Calculated properties

NaTi2N3 (I4/mmm); r2SCAN meta-GGA; formation energy per atom: -1.48 eV/atom
Ag1 Pd7 (Fm-3m); r2SCAN meta-GGA; formation energy per atom: -0.02 eV/atom